Simulation summary

With r²SCAN, we obtain for Li4GaRh3O8 in R-3m a number of 2p electrons per oxygen atom in filled states of 5.0 and a mean energy of the filled oxygen 2p states measured from the valence band edge of -4.39 eV.
With r2SCAN+rVV10, we obtain for C10H18BF3NO3PS in P-1 a computed band gap of 3.7 eV.
With r²SCAN, we obtain for Hf4InAl in C2/m a computed band gap with SOC of 0.00 eV.
With r2SCAN+rVV10, we obtain for Rb2KMg2Cl7 in I4/mmm an electron DOS effective mass of 0.43 m_e, a conduction band effective density of states N_c at room temperature of 7e+18 cm^-3, an E_CB2 − E_CB1 of 0.45 eV, a valence-band hole effective mass of 5.4 m_e, a DOS effective mass m*_DOS (holes) of 11 m_e and a valence band effective density of states N_v at room temperature of 8.9e+20 cm^-3.